compound & case & functional & remark & result \\
\hline
amorphous ZrO2 between TiN(001) electrodes with 5.2 more O per nm² & Ti atom (bonded to 3 O at 1.92 to 2.08 Å and 4 N at 2.24 to 2.37 Å; bonded to the added O; 0.6 Å outside the electrode's outer plane) at interstitial O (1.7 Å into the amorphous ZrO2 from the electrode's outer plane) in a stack & LAK ΔSCF on r²SCAN geometries & atoms' shifts narrowly missed their lab check; one small model of the interface; includes a wider rearrangement of the stack; atoms move off their sites & Ti 2p3/2 BE (vs. E$_{F}$, calibrated to one measured line) 456.39 eV; Ti 2p binding energy shift with respect to the average peak position within the electrode without the defect 1.43 eV \\
clean C54-TiSi$_{2}$(001) & surface Ti atom (bonded to 8 Si, and to O of the adsorbate; level with the adsorbate-free surface's top heavy atom) beside intact adsorbed H2O, surface coverage 0.64 nm⁻² & RPBE ΔSCF on r²SCAN+rVV10 geometries & its lab check passed, but had no case like this; the thin slab distorts; the surface is metastable, as it has a lower form; its calibration, in a metal, may not carry over & Ti 2p3/2 BE (vs. E$_{F}$, one-point calibration to experiment) 453.99 eV \\
monoclinic HfO$_{2}$(010) sandwiched between TiN(001) electrodes with an excess of 3.7 O atoms/nm² & Ti atom (bonded to 5 N at 2.00 to 2.19 Å and 1 F at 2.21 Å; bonded to the added F; in the electrode's outer plane) at F on O's site (2.0 Å into the monoclinic HfO2(010) from the electrode's outer plane) in a stack & LAK ΔSCF on r²SCAN geometries & atoms' shifts narrowly missed their lab check; one small model of the interface & Ti 2p3/2 BE (vs. E$_{F}$, calibrated to one measured line) 455.19 eV; Ti 2p binding energy shift with respect to the average peak position within the electrode without the defect 0.36 eV \\
O-terminated TiN(111) (1 ML of O on the sites of the next N layer, with H on one third of the O atoms) & surface Ti atom (bonded to 3 O and 3 N; 1.1 Å below the surface's top heavy atom; one of 12 alike) & RPBE ΔSCF on r²SCAN+rVV10 geometries & its lab check passed, but had no case like this; an idealized termination; its calibration, in a metal, may not carry over & Ti 2p3/2 BE (vs. E$_{F}$, one-point calibration to experiment) 455.03 eV \\